Computed values

Crystal & Space group & Functional & Remark & Result \\
\hline
ZrRu7 & Fm-3m & GFN1-xTB (tight binding) & - & shear modulus (Hill average) 94.50 GPa; Young's modulus (Hill average) 237.8 GPa; elastic constant C11 238.3 GPa; elastic constant C12 127.0 GPa; elastic constant C44 134.7 GPa; Poisson's ratio (Hill average) 0.258 \\
PbN3I & P21/m & GGA-PBEsol & doubtful & hole mass (harmonic mean over directions) 0.630 m_e \\
LiGe2P3 & Cc & MS2 & - & theoretical band gap 0.96 eV \\
Ca2IrGaO6 & C2/m & MACE-MPA-0 (machine-learned potential) & - & bulk modulus 148 GPa \\